DFT results

InGaZnO₄ quenched into the amorphous state at 270 K ps⁻¹, Zn atom (bonded to 3 O and 2 H; to 4 O without the defect; 1.83 Å from the defect) at an O vacancy holding two H (charge 0; as two H on metals; the missing O was bonded to 2 Ga and 1 Zn; nearest metals Zn at 1.8 Å, Ga at 2.0 Å, Ga at 2.2 Å, In at 3.6 Å and Zn at 3.7 Å) by HSE06 on r2SCAN geometries (remark: such values missed their lab check; a learned potential made the glass; includes a lasting rearrangement of the glass) -> ⁶⁷Zn quadrupole coupling constant (C_Q) -28.7 MHz
bare Ru(0001) slab, O atom (in C6H5CoO; bonded to C, and to Ru of the surface) of reacted CoCp(CO)2 (split into C6H5CoO (on Ru) and CO (on Ru)), surface coverage 0.99 nm⁻² by PBEsol ΔSCF on r2SCAN+rVV10 geometries (remark: not checked against measurements; other products may be lower) -> core-level O 1s binding-energy shift (relative to O bonded to C in gaseous CoCp(CO)2, after adding the adsorbate-free surface's work function) -2.89 eV